* ZnTeO4 (P2/c, #13): HISS lowest optical phonon frequency at Γ (imaginary shown as negative) 111.6 cm^-1
* RhCu3 (Pmm2): GGA-PBEsol lowest optical phonon frequency at Γ (imaginary shown as negative) 86.92 cm^-1, electron-phonon mass enhancement parameter λ 0.259, electronic mean free path ℓ at 300 K 9.422 nm
* Rb2Ag2SeTe (P-6m2, #187), under biaxial strain of -1% in the (10-10) plane: vdW-DF3-opt2 lowest optical phonon frequency at Γ (imaginary shown as negative) 41.60 cm^-1
* CoCuSn2 (P-3m1, #164): GGA-PBEsol lowest optical phonon frequency at Γ (imaginary shown as negative) 136.1 cm^-1, phonon-limited in-plane resistivity ρab at 300 K 8.828 μΩ·cm, phonon contribution to the c-axis resistivity at 300 K 24.61 μΩ·cm, electron-phonon mass enhancement parameter λ 0.336, electronic mean free path ℓ at 300 K 8.689 nm